We ran DFT (PBEsol) on NaAl2S3I in Cm and found that its elastic Debye temperature θ_D is 180.2 K. When Al4NP3 in Amm2 is calculated with GFN1-xTB (tight binding), the elastic Debye temperature θ_D is 479.7 K. When CaGa2Se4 in I422 is calculated with DFT (PBEsol), the elastic Debye temperature θ_D is 240.6 K. When CaMg2Te3 in Cmcm is calculated with PET-OMAD-S (machine-learned potential), the elastic Debye temperature θ_D is 163.3 K. When MoNi in P4/mmm is calculated with hybrid DFT (HSE06), the elastic Debye temperature θ_D is 469.0 K. When CsK2I3 in P-3m1 is calculated with vdW-DF2, the elastic Debye temperature θ_D is 119.9 K. When SnNbGe2 in Pmc21 is calculated with hybrid DFT (HSE06), the elastic Debye temperature θ_D is 332.0 K. When NaClF6 in R-3 is calculated with PBEsol+D3(BJ), the elastic Debye temperature θ_D is 203.1 K. When CaNbSbO6 in Cm is calculated with DFT (PBEsol), the elastic Debye temperature θ_D is 438.5 K. When LaIrRh in Imma is calculated with DFT (PBEsol), the elastic Debye temperature θ_D is 271.3 K. When LaMoN3 in Pmc21 is calculated with SevenNet-l3i5 (machine-learned potential), the elastic Debye temperature θ_D is 321.4 K. When TlPbTeBr in R3m is calculated with DFT (PBEsol), the elastic Debye temperature θ_D is 122.7 K. When Ba2Cu3Ga in Pmm2 is calculated with DFT (PBEsol), the elastic Debye temperature θ_D is 183.2 K. We ran PET-OMat-S (machine-learned potential) on Sr2AlFeO6 in Fm-3m (remark: not the ground state) and found that its elastic Debye temperature θ_D is 520.0 K. We ran DFT (PBEsol) on MoRuAl in I4mm and found that its elastic Debye temperature θ_D is 516.2 K. When Ti3Ru4Cu in Pmmm is calculated with DFT (PBEsol), the elastic Debye temperature θ_D is 444.1 K. When Rb2CdFCl3 in Immm is calculated with DFT (PBEsol), the elastic Debye temperature θ_D is 187.9 K. When Lu5YO9 in P31m is calculated with DFT (PBEsol), the elastic Debye temperature θ_D is 322.4 K. When SnSi2CGe2 in Imm2 is calculated with PET-MAD-S 1.6 (machine-learned potential), the elastic Debye temperature θ_D is 407.9 K. When IrGe2 in Pnnm is calculated with HSE12s, the elastic Debye temperature θ_D is 355.3 K. When MgHgSi2Sb4 in I-4 is calculated with DFT (r2SCAN), the elastic Debye temperature θ_D is 229.4 K. We ran hybrid DFT (HSE06) on HfTiZnGa in I-4m2 and found that its elastic Debye temperature θ_D is 305.6 K. When Ti4RhCu in Cmmm is calculated with hybrid DFT (HSE06), the elastic Debye temperature θ_D is 449.7 K. When ordered Co2Hf0.5Zr0.5Si2 in Cmmm is calculated with DFT (PBEsol), the elastic Debye temperature θ_D is 543.4 K.